First-principles data

Q: What does DFT (PBEsol) give for Ga2AlP2Sb (space group Imm2)?
A: The harmonic mean of the directional hole effective masses is 0.184 m_0.

Task: estimate the GFN1-xTB (tight binding) result for SnSi4C5 (space group R3m) (+3% biaxial strain in the (0001) plane).
Answer: harmonic mean of the directional hole effective masses 1.965 m_0, strain energy E$_{s}$ 30.25 meV/atom and mean in-plane stress (negative in compression) 13.14 GPa

Q: What does GLLB-SC give for ordered Sn$_{0.25}$Ge$_{0.75}$S (space group Pm)?
A: The harmonic mean of the directional hole effective masses is 0.508 m_0.

Task: estimate the DFT (PBE) result for PbGeSi$_{2}$O$_{8}$ (space group C2).
Answer: harmonic mean of the directional hole effective masses 3.661 m_0